We ran PBEsol on the (110) surface of CrSi2 (space group I4/mmm) (no spin) and found that its work function Φ is 4.30 eV. Measurements on CrSi2 (C40, P6222) find a work function of 3.9 eV.
When trigonal MnCu4Ga (0001) (space group P-3m1, #164) is calculated with r2SCAN, the work function Φ is 4.52 eV.
When the (211) surface of CaNi4P2 (space group P42/mnm) (no spin) is calculated with r2SCAN, the work function Φ is 3.88 eV.
We ran r2SCAN on hexagonal Sc2GaVN2 (10-14) (space group P63/mmc, #194) and found that its work function Φ is 3.69 eV.